{"formula": "CdI2-type iron(II) bromide", "xc": "LDA", "density of states within about 0.2 eV of the Fermi level [states/eV per atom]": 1.274, "mean Fermi velocity [10⁵ m/s]": 0.808, "spin polarisation near the Fermi level [%]": -100, "largest spin moment on one atom [μB]": 3.327, "observed": "ordered moment = 4.2 μB (for Fe, 4.2 K)"}